First-principles data

ωB97M-V/SMD//B3LYP-D4 run on the first transition state in the aqueous cleavage of the Hf-O bond of Hf(OH)3-OTi(OH)3 (a cluster model of doped or mixed HfO2) by H2O2 (keeping its O-O bond), 3 further explicit waters, etchant at 1 mol/L, a path on which the metal first binds the new group; at this point: Hf-O forms finished: Wiberg bond order between the central Hf and the leaving O = 0.69, IAO charge on the central Hf atom = 1.79 e, q_IAO(leaving O) = -0.78 e, Wiberg bond index of the forming Hf–O bond = 0.06
ωB97M-V/SMD//B3LYP-D4 run on second intermediate in the aqueous cleavage of the Hf-O bond of Hf(OH)3-OZr(OH)3 (a cluster model of doped or mixed HfO2) by HF2⁻, 3 further explicit waters, etchant at 1 mol/L, a path on which the metal first binds the new group; at this point: with the bond whole and a new group other than water on the metal finished: Wiberg bond order between the central Hf and the leaving O = 0.42
ωB97M-V/SMD//B3LYP-D4 run on second transition state in the aqueous cleavage of the Hf-O bond of Hf(OH)3-OZr(OH)3 (a cluster model of doped or mixed HfO2) by F⁻, 3 further explicit waters, etchant at 1 mol/L, a path on which the metal first binds the new group; at this point: Hf-O breaks finished: Wiberg bond order between the central Hf and the leaving O = 0.07, IAO charge on the central Hf atom = 1.80 e, q_IAO(leaving O) = -0.90 e
ωB97M-V/SMD//B3LYP-D4 run on first transition state in the aqueous cleavage of the Hf-O bond of Hf(OSiH3)2(OH)-OSiH3 (a cluster model of a silicate of Hf) by HF2⁻, 3 further explicit waters, etchant at 1 mol/L, a path on which the metal first binds the new group; at this point: Hf-F forms finished: Wiberg bond order between the central Hf and the leaving O = 0.76, IAO charge on the central Hf atom = 1.71 e, q_IAO(leaving O) = -0.94 e, Wiberg bond index of the forming Hf–F bond = 0.13
ωB97M-V/SMD//B3LYP-D4 run on second transition state in the aqueous cleavage of the Hf-O bond of Hf(OH)3-OY(OH)2(H2O) (a cluster model of doped or mixed HfO2) by HF2⁻, 3 further explicit waters, etchant at 1 mol/L, a path on which the metal first binds the new group; at this point: Hf-F forms finished: Wiberg bond order between the central Hf and the leaving O = 0.50, IAO charge on the central Hf atom = 1.73 e, q_IAO(leaving O) = -0.82 e, Wiberg bond index of the forming Hf–F bond = 0.14
ωB97M-V/SMD//B3LYP-D4 run on second transition state in the aqueous cleavage of the Hf-O bond of Hf(OH)3-OAl(OH)2(H2O) (a cluster model of doped or mixed HfO2) by F⁻, 3 further explicit waters, etchant at 1 mol/L, a path on which the metal first binds the new group; at this point: Hf-O breaks finished: Wiberg bond order between the central Hf and the leaving O = 0.12